Simulation summary

formula  case  method  remark  result
Ru(cyclo[C(CH2CH3)CCHCHCH]) on the Ru(10-15) surface  -  rev-vdW-DF2  -  sum of net atomic Bader charges over the adsorbate -0.43 e; adsorbate-induced work function change, one adsorbate per 1.35 nm² -0.64 eV; largest harmonic frequency of the adsorbed species 3082 cm^-1
Si(nPr)(OMe)3 adsorbed on amorphous SiO2 with 4.1 F per nm²  adsorbed as the whole molecule, 0.69 per square nanometre  r2SCAN+rVV10  one small patch, and a learned potential made the glass; the surface is metastable, as it has a lower form  adsorbate charge state from Bader charge analysis (net charge, electron gain negative) 0.03 e; VL shift upon adsorption -0.32 eV
F-precovered Mo(110) (10.7 F per nm²) with adsorbed HCO  A = 1.12 nm²  rev-vdW-DF2  the layer rearranges into a higher form than its reference, and a lower one may exist; the layer has a lower arrangement that the search missed  sum of net atomic Bader charges over the adsorbate -1.06 e; adsorption-induced work function change 0.15 eV; largest harmonic frequency of the adsorbed species 2978 cm^-1
cyclo[CH2CHCHCHCHCH] adsorbed on Rh(111) precovered with 7.9 CO per nm²  A = 1.01 nm²  rev-vdW-DF2  -  sum of net atomic Bader charges over the adsorbate 0.23 e; adsorption-induced work function change -0.95 eV; largest harmonic frequency of the adsorbed species 3115 cm^-1
atomic O adsorbed on bare NiAl(110)  coverage 1.08 per nm²  r2SCAN+rVV10  -  adsorbate charge state from Bader charge analysis (net charge, electron gain negative) -1.57 e; work function change upon adsorption 0.06 eV; size of the Hirshfeld-partitioned spin moment on the adsorbed species 0.00 μB
Cl2 adsorbed on TiN(111) terminated by a complete O layer on the sites of the next N layer  adsorbed as the whole molecule, 1.08 per square nanometre  r2SCAN+rVV10  an idealized termination; at best metastable, as a reacted form is lower in r2SCAN+rVV10  adsorbate charge state from Bader charge analysis (net charge, electron gain negative) 0.01 e; work function change upon adsorption -0.03 eV
Ir(111) with adsorbed CH2C(O)O  -  rev-vdW-DF2  -  sum of net atomic Bader charges over the adsorbate -0.69 e; adsorbate-induced work function change, one adsorbate per 1.03 nm² -0.13 eV; largest harmonic frequency of the adsorbed species 3093 cm^-1
SiMe(OMe)3 adsorbed on bare Cu(111)  coverage 1.14 per nm², intact  r2SCAN+rVV10  -  adsorbate charge state from Bader charge analysis (net charge, electron gain negative) -0.05 e; work function change upon adsorption -1.42 eV
Si2H6* on Si-terminated tetragonal MoSi2(112) with Mo* preadsorbed at 19.4 nm⁻²  A = 1.24 nm²  rev-vdW-DF2  the surface itself rearranges; the layer rearranges into a lower form than its reference; an adsorbed state may be short-lived; it may split as it lands  sum of net atomic Bader charges over the adsorbate -0.76 e; adsorption-induced work function change 0.42 eV; largest harmonic frequency of the adsorbed species 2161 cm^-1
distorted cubic TaN(100), bare, with adsorbed Cr(CO)6  adsorbed as the whole molecule, 0.65 per square nanometre  r2SCAN+rVV10  the thin slab distorts; the surface is metastable, as it has a lower form; at best metastable, as a reacted form is lower in r2SCAN+rVV10  adsorbate charge state from Bader charge analysis (net charge, electron gain negative) -2.32 e; work function change upon adsorption 0.97 eV
N adatom on the Si-terminated (111) surface of CoSi2  -  rev-vdW-DF2  the surface itself rearranges  sum of net atomic Bader charges over the adsorbate -1.86 e; adsorbate-induced work function change, one adsorbate per 1.12 nm² -0.18 eV; largest harmonic frequency of the adsorbed species 765 cm^-1
OH on the Si/Ti-terminated (0001) surface of Ti5Si3  -  rev-vdW-DF2  the program warned about an electronic state  sum of net atomic Bader charges over the adsorbate -0.72 e; adsorbate-induced work function change, one adsorbate per 1.44 nm² -0.35 eV; largest harmonic frequency of the adsorbed species 3648 cm^-1